Calculated properties

| Compound | System | Method | Remark | Result |
|---|---|---|---|---|
| zinc monoxide | Si substituting for Zn next to a Zn monovacancy, charge +1, spin 1/2, about C1 symmetry, nucleus: Si with 4 O at 1.62 to 1.67 Å, part of the defect, 5.28 Å from the atom with the most spin | r2SCAN on HSE06 geometries | the isotropic part lacks core polarization | isotropic ²⁹Si hyperfine coupling a 0.16 MHz; axial ²⁹Si hyperfine coupling b (A∥ = a + 2b) -0.07 MHz |
| gallium mononitride | Ga on the N site, charge 0, spin 1, about C3v symmetry, nucleus: N with 4 Ga at 1.91 to 1.96 Å, 3.28 Å from the atom with the most spin, mean of 3 alike | HSE06 | - | isotropic ¹⁴N hyperfine coupling a 1.00 MHz; axial ¹⁴N hyperfine coupling b (A∥ = a + 2b) 0.36 MHz; quadrupole coupling eQVzz/h of ¹⁴N -0.92 MHz; field-gradient asymmetry η 0.67; net spin on the atom (in its Voronoi cell) 0.013 electrons; net p spin on the atom (in its PAW sphere) 0.008 electrons |
| elemental silicon | substitutional Sn impurity next to an interstitial H atom, charge +1, Cs symmetry, local vibrational mode: the highest of 2, mainly a stretch of Si-H | PBEsol at r2SCAN's lattice | rough, as the stretch pulls hard on its neighbours | harmonic wavenumber (64-site cell, one k-point) 1904 cm-1 |
| bare NiAl(110) | C atom (bonded to 2 H and O, and to Ni of the surface) of intact adsorbed HCHO, coverage 1.08 per nm² | r2SCAN+rVV10 | - | bond length C-H 1.09 Å; bond length C-O 1.46 Å; bond length C-Ni (to the surface) 1.93 Å; height above the adsorbate-free surface's top heavy atom 1.7 Å |
| unsupported 8-cation-layer (101) slab cleaved from ferroelectric o-ZrO₂ (Pca21) | polar axis [001], H₂O-covered surfaces (2 H₂O/37 Å² each) | one-shot HSE06 on r2SCAN+rVV10 orbitals and geometries | not checked against measurements; it may have no barrier to the lower form; sensitive to the arrangement of H; only metastable | change in ionisation energy from the bare film (from the bulk band edge, mean of both faces) -0.84 eV |
| Cl in place of one Si atom 4.2 Å below the Si-terminated MnP-type RhSi(011) surface | axes b < a < c | rev-vdW-DF2 | - | height of Cl above the clean surface's top atoms -4.17 Å; displacement of Cl from the lattice site 0.21 Å; distance from Cl to the nearest Rh 2.45 Å; distance from Cl to the nearest Si 2.87 Å; Bader charge of Cl -0.43 e; largest displacement of a host atom 0.38 Å |
| (CH₃)₃CNH on N/Ti-terminated TiN(100) | - | rev-vdW-DF2 | this method missed its lab check | formation energy (against CH4(g), NH3(g) and H2(g)) 2.02 eV |
| a-In–Ga–Zn–O with cation ratio In:Ga:Zn = 3:1:1 | Zn atom (neighbours O at 1.89, 1.95 and 1.99 Å; H at 1.76 Å; nearest metal Zn at 2.77 Å; 1.76 Å from the defect) at an O vacancy holding one H (charge -1; as H on metal; the missing O was bonded to 2 In and 1 Zn; nearest metals In at 1.6 Å, In at 2.1 Å, In at 2.2 Å, Zn at 2.6 Å and Zn at 3.1 Å) | LAK on r2SCAN geometries | such values missed their lab check; a learned potential made the glass; it may ionize in a larger cell; metals trap two of the electrons, and in HSE06 such forms are almost never as stable as charge +1 | quadrupole coupling C_Q of ⁶⁷Zn -24.3 MHz; field-gradient asymmetry η 0.84 |
| a-In–Ga–Zn–O with cation ratio In:Ga:Zn = 1:2:1 | In atom (with a share of the trapped electrons; neighbours O at 2.06, 2.07, 2.26 and 2.32 Å; nearest metal In at 2.92 Å; 5.35 Å from the defect) at interstitial H (charge -1; as a hydroxyl; nearest metals In at 2.5 Å, In at 2.6 Å, In at 2.6 Å, Ga at 2.9 Å and In at 3.0 Å) | LAK on r2SCAN geometries | such values missed their lab check, which had only other elements; a learned potential made the glass; it may ionize in a larger cell; metals trap two of the electrons, and in HSE06 such forms are almost never as stable as charge +1; includes a lasting rearrangement of the glass | quadrupole coupling C_Q of ¹¹⁵In -282 MHz; field-gradient asymmetry η 0.88 |
| single Mg adatom on the Co(0001) surface | - | RPBE | - | distance to the nearest Co atom (at its lowest site) 2.61 Å; height above the clean surface's outermost atom (at its lowest site) 2.15 Å; Bader charge (at its lowest site) 1.03 e; magnitude of its Hirshfeld spin moment (at its lowest site) 0.02 μB; energy in the hcp hollow less that in the fcc hollow 0.022 eV |
| OH-functionalized amorphous SiO₂ at 4.1 OH/nm² | etch step (*O)3SiF + CH2F2(g) → (*O)2SiF2 + *OCH2F (CH2F2 breaking the Si-O back bond), reacting Si: initial d(Si-F) = 1.58 Å, d(Si-O) = 1.60, 1.61, 1.63 Å, 1.63 Å bond broken, 1.45 nm² supercell | HSE06-D3(BJ)//r2SCAN+rVV10 | r2SCAN+rVV10 missed its lab check on barriers; a lower path may exist; one patch of a glass that a learned potential made; one site of one small amorphous model; the reference surface relaxed to a lower form; the surface is metastable, as it has a lower form | activation barrier (from the adsorbed state) 2.79 eV; transition-state energy (relative to the separated reactants) 2.43 eV; reverse barrier 3.73 eV; overall barrier (largest rise from any state to a later one) 2.79 eV |
| unsupported 6-cation-layer (101) slab cleaved from ferroelectric o-HfO₂ (Pca21) | polarization along the c axis, (1×2) surface cell, 1 O²⁻ added to the positive side and 1 removed from the negative side per 73 Å² | PBEsol on r2SCAN+rVV10 geometries | not checked against measurements | surface energy (mean of both faces) 1.75 J/m²; energy relative to the bulk monoclinic (P21/c) phase 723.5 meV per cation; energy of the crystal that it was cut from relative to the bulk monoclinic (P21/c) phase 60.0 meV per cation; energy change from the bare film (per pair of charges put on the faces, negative if favorable) -1.797 eV; vacuum level at the polarization's positive face minus that at its negative face 0.25 eV |